Calculated properties

At the DFT (r2SCAN) level, InGa2P3 [P63mc] shows a formation energy of -0.4 eV per atom.
According to DFT (PBEsol), cubic In$_{2}$Ni [#225] has a volume of 19 Å³ per atom.
At the r2SCAN+rVV10+SOC level, 2H-MoTe2 [P63/mmc] (+1% uniaxial strain along [0001]) shows an energy relative to the unstrained cell of 0.316 meV/atom and a uniaxial stress, positive in tension of 0.385 GPa.
According to B1WC, rhombohedral Ag$_{3}$FrRb$_{2}$Sb$_{2}$ [#166] has a calculated smallest direct gap of 1.978 eV.
At the hybrid DFT (HSE06) level, hexagonal CHfSTa [#187] shows a calculated band gap of 0.0 eV.
According to DFT (r2SCAN), Hf4RhZn [P4/mmm] has a density of states within about 0.2 eV of the Fermi level of 0.565 states/eV per atom.
At the HSE03 level, orthorhombic Fe$_{2}$Ga$_{3}$Mn [#65] (remark: doubtful) shows a volume of 17 Å³ per atom.
According to DFT (r2SCAN), orthorhombic Pt$_{2}$SnSr$_{2}$ [#71] has a phonon-limited resistivity at 300 K of 32 μΩ cm.
At the DFT (r2SCAN) level, rhombohedral Hg$_{5}$Mg$_{2}$S$_{7}$ [#160] (shear strain of +1.5% between the [0001] and [1$\bar{1}$00] directions) shows an energy relative to the unstrained cell of 0.246 meV/atom and a shear stress of 0.211 GPa.
At the HISS level, cubic C$_{4}$CrNb$_{3}$ [#221] (+2% isotropic strain within the (001) plane) shows a magnetic moment of 0.3 μB per atom.
According to PBEsol+D3(BJ), tetragonal AgAlSe$_{4}$Si [#82] has a calculated smallest direct gap of 2.095 eV.
At the OFR2 level, rhombohedral AsB$_{4}$P$_{2}$Sb [#160] (pressure: 3 GPa) shows a volume of 13 Å³ per atom.
At the hybrid DFT (HSE06) level, hexagonal CdMoN$_{2}$ [#194] shows a density of states within about 0.2 eV of the Fermi level of 0.025 states/eV per atom.
According to DFT (r2SCAN), orthorhombic N$_{2}$NbZr [#51] has a phonon-limited resistivity at 300 K of 34 μΩ cm.
According to DFT (r2SCAN), orthorhombic C$_{3}$Ca$_{2}$ [#58] has a formation energy of -0.3 eV per atom.
At the DFT (r2SCAN) level, monoclinic Hg$_{3}$K$_{6}$O [#12] (pressure: 3 GPa) shows a lattice constant a of 14.15 Å, a lattice constant b of 7.241 Å, a lattice constant c of 5.758 Å, a density of 4.832 g/cm³, a mean distance to the nearest neighbour of 2.632 Å and a shortest distance from Hg to its first shell of neighbours of 2.798 Å.